| compound | space group | method | formation energy from the elements [eV atom⁻¹] |
|---|---|---|---|
| Mo₄O₁₅Y₂ | P2₁/c, No. 14 | r²SCAN | -2.60 |
| Ba2GdNbO6 | I4/m | HSE | -3.15 |
| defect chalcopyrite mercury gallium sulfide | - | HSE06+D3 | -0.69 |
| cubic Laves phase LuAl2 | Fd-3m | PET-OMat (a learned potential that was trained on PBE), at its own relaxed structure and not DFT's | -0.49 |